According to DFT (r2SCAN), a neutral B vacancy (site 2 of 6) in orthorhombic AsB8N3P4 (Pmm2, no. 25) (64-atom cell) has a maximum change in position of a host atom of 0.275 angstrom.

According to PBEsol+DMFT, the cubic CoPtSi(110) surface (F-43m, no. 216) (9.6 Å film) has a long-time d-shell moment in the paramagnet (maximum over sites) of 0.935 μ_B, a max. instantaneous d moment of 1.543 μ_B and a quasiparticle mass enhancement of 2.640.

According to DFT (PBEsol), cubic As2Sr4Te (Fd-3m, no. 227) has an E_form of -1.20 eV per atom.

At the hybrid DFT (HSE06) level, a neutral Sn vacancy in half-Heusler MgPtSn (24-atom cell, from the pure elements) (remark: doubtful: it includes the strain energy of another functional's geometry) shows a defect formation energy of 2.50 eV.